DFT-HSE06 gives Zn on Si's site next to interstitial F in diamond cubic Si [Fd-3m] (charge +1, spin 1, about Cs symmetry, nucleus: Si with 4 Si at 2.36 to 2.37 Å, 3.69 Å from the atom with the most spin, mean of 6 alike) (remark: the ground state is unsure; not fully relaxed; sensitive to the k-mesh; the isotropic part lacks core polarization) an A_iso(²⁹Si) of -4.18 MHz and a ²⁹Si dipolar hyperfine coupling T (A∥ = a_iso + 2T) of -2.00 MHz.